Computed values

monoclinic O2Zr, C atom occupying an O lattice site neighboring an O vacancy (C_O–V_O), charge -1, spin 1/2, on the O site with 4 Zr at a mean 2.21 Å and the O site with 3 Zr at a mean 2.09 Å, about C1 symmetry, nucleus: Zr with 6 O at 2.10 to 2.30 Å and 1 C at 2.19 Å, 6.19 Å from the atom with the most spin by r2SCAN on HSE06 geometries (remark: hardly checked against measurements for such a metal; the orbital term is left out, and may be large; the isotropic part lacks core polarization; in a test radical the isotropic part was over 25% off the all-electron value) -> b(⁹¹Zr) (axial hf coupling, A∥ = a + 2b) -1.40 MHz
HfO4Zr [Pc], N atom occupying an O lattice site (N_O), polar orthorhombic phase, Hf and Zr in alternate (001) planes, charge +2, spin 1/2, on the O site with 2 Hf and 1 Zr at a mean 2.11 Å, about C1 symmetry, nucleus: Zr with 6 O at 2.05 to 2.23 Å and 1 N at 2.22 Å, 2.22 Å from the atom with the most spin by DD-PBE0 on HSE06 geometries (remark: the isotropic part lacks core polarization) -> b(⁹¹Zr) (axial hf coupling, A∥ = a + 2b) -0.23 MHz